First-principles data

TaMoS3Se (No. 156), point defect V_Ta^{×}, 24-atom host supercell by rev-vdW-DF2 => mean outward shift of the defect site's first shell of neighbours 0.042 Å, largest shift of a host atom 0.076 Å
MnPd2 (No. 62), point defect V_Pd^{×} (site 2 of 2), 24-atom host supercell by DFT-r2SCAN => mean outward shift of the defect site's first shell of neighbours -0.031 Å, largest shift of a host atom 0.082 Å
MgZn5O6 (No. 8), point defect V_Zn^{×} (site 2 of 5), 36-atom host supercell by DFT-r2SCAN => mean outward shift of the defect site's first shell of neighbours 0.280 Å, largest shift of a host atom 0.578 Å
W2S3Te (P3m1), neutral W vacancy (next to 6 S), 24-atom cell by rev-vdW-DF2 => mean outward shift of the defect site's first shell of neighbours 0.037 Å, largest shift of a host atom 0.090 Å
alumina (Al2O3) (No. 148), point defect V_O^{×}, 40-atom host supercell by DFT-PBEsol => mean outward shift of the defect site's first shell of neighbours -0.032 Å, largest shift of a host atom 0.160 Å
Fe2PtNi (No. 65), point defect V_Ni^{×}, 32-atom host supercell by DFT-r2SCAN => mean outward shift of the defect site's first shell of neighbours 0.015 Å, largest shift of a host atom 0.096 Å
TaNbAsP (No. 44), point defect V_As^{×}, 36-atom host supercell by DFT-PBEsol => mean outward shift of the defect site's first shell of neighbours -0.016 Å, largest shift of a host atom 0.050 Å
HgZnSSe (R3m), neutral Hg vacancy, 28-atom cell by DFT-PBEsol => mean outward shift of the defect site's first shell of neighbours -0.356 Å, largest shift of a host atom 0.470 Å
Mg2ZnO3 (No. 10), point defect V_O^{×} (site 3 of 4), 24-atom host supercell by DFT (LDA) => mean outward shift of the defect site's first shell of neighbours -0.042 Å, largest shift of a host atom 0.327 Å
InGaAlP3 (Cm), neutral In-on-P antisite (next to 2 Al, 1 Ga and 1 In), under +1.6% of biaxial strain in the (100) plane (on the ordered crystal's own axes), 36-atom cell by DFT-PBEsol => mean outward shift of the defect site's first shell of neighbours 0.196 Å, largest shift of a host atom 0.253 Å
Ni3IrSi4 (No. 6), point defect Si_Ni^{×} (site 1 of 3), 32-atom host supercell by DFT-PBEsol => mean outward shift of the defect site's first shell of neighbours 0.044 Å, largest shift of a host atom 0.272 Å
ordered Zr0.5Ti0.5N (No. 65), point defect V_Zr^{×} (site 1 of 2), 32-atom host supercell by DFT-r2SCAN => mean outward shift of the defect site's first shell of neighbours 0.060 Å, largest shift of a host atom 0.145 Å
In3Ga2Al3N8 (No. 156), point defect V_N^{×} (next to 1 Ga and 3 In), 48-atom host supercell by DFT-PBE => mean outward shift of the defect site's first shell of neighbours -0.035 Å, largest shift of a host atom 0.323 Å
ordered InP0.5Sb0.5 (No. 156), point defect Sb_In^{×} (next to 1 P and 3 Sb), 36-atom host supercell by DFT-r2SCAN => mean outward shift of the defect site's first shell of neighbours 0.125 Å, largest shift of a host atom 0.335 Å
LiHgP (No. 160), point defect V_Li^{×}, (111)-oriented, in-plane biaxial strain of +3%, supercell size 24 atoms by DFT-PBE => mean outward shift of the defect site's first shell of neighbours 0.030 Å, largest shift of a host atom 0.098 Å
HfCoNiSi2 (No. 119), point defect V_Ni^{×}, 25-atom host supercell by DFT-PBEsol => mean outward shift of the defect site's first shell of neighbours -0.308 Å, largest shift of a host atom 0.309 Å
D023 zirconium trialuminide, point defect V_Al^{×} (site 2 of 3), 40-atom host supercell by DFT-PBEsol => mean outward shift of the defect site's first shell of neighbours -0.037 Å, largest shift of a host atom 0.107 Å
half-Heusler ScNiSb (No. 216), point defect Ni_Sb^{×}, 24-atom host supercell by DFT-r2SCAN => mean outward shift of the defect site's first shell of neighbours -0.012 Å, largest shift of a host atom 0.050 Å
cubic barium zirconate, point defect V_Zr^{×}, 40-atom host supercell by DFT-PBE => mean outward shift of the defect site's first shell of neighbours 0.107 Å, largest shift of a host atom 0.133 Å
iron antimonate (FeSbO4) (No. 65), point defect V_Sb^{×}, 24-atom host supercell by DFT-PBEsol => mean outward shift of the defect site's first shell of neighbours 0.210 Å, largest shift of a host atom 0.249 Å
α-lithium aluminate (No. 166), point defect V_Al^{×}, 28-atom host supercell by DFT-PBEsol => mean outward shift of the defect site's first shell of neighbours 0.124 Å, largest shift of a host atom 0.139 Å
HfZrCN (No. 31), point defect Zr_Hf^{×}, 32-atom host supercell by DFT-PBE => mean outward shift of the defect site's first shell of neighbours 0.013 Å, largest shift of a host atom 0.016 Å
ordered Ge1.5Si1.5N4 (No. 174), point defect V_Si^{×}, 28-atom host supercell by DFT-PBE => mean outward shift of the defect site's first shell of neighbours 0.126 Å, largest shift of a host atom 0.251 Å
ZrTaC2 (No. 166), point defect V_Ta^{×}, 28-atom host supercell by DFT-r2SCAN => mean outward shift of the defect site's first shell of neighbours 0.121 Å, largest shift of a host atom 0.130 Å